optB86b-vdW gives Na₄PdSe₃ in Immm, orthorhombic a ρ of 3.96 g/cm3 and a formation energy ΔE_cp relative to the most competing phases of 69 meV per atom. GGA-PBE predicts that BaAgAs in P6₃/mmc, hexagonal has a ρ of 6.25 g/cm3, a formation energy ΔE_cp relative to the most competing phases of -89 meV per atom, a cohesion energy of 3.27 eV/atom and a DOS(E_F) of 0.00 per eV per atom. r²SCAN predicts that CsCo₄GaSe₆ in F222, orthorhombic has a ρ of 3.99 g/cm3, a formation energy ΔE_cp relative to the most competing phases of 84 meV per atom and a cohesion energy of 3.64 eV/atom. r²SCAN gives NaLuO₂ in I4₁/amd, tetragonal a ρ of 7.52 g/cm3, a formation energy ΔE_cp relative to the most competing phases of 15 meV per atom and a cohesion energy of 5.82 eV/atom.